Simulation summary

lead zirconium oxide (Pb₃Zr₂O₇) (I4/mmm) | SevenNet-l3i5 (machine-learned potential) | V/N: 15.7 Å^3/atom
WMoS3Se (P3m1), -1.5% uniaxial strain along [1-100] | PBE+D3(BJ) | V/N: 17.8 Å^3/atom
CdZn3O4 (Amm2) | WC | V/N: 13.2 Å^3/atom
MgAlSe₂I (P2/m) | TPSS | V/N: 28.1 Å^3/atom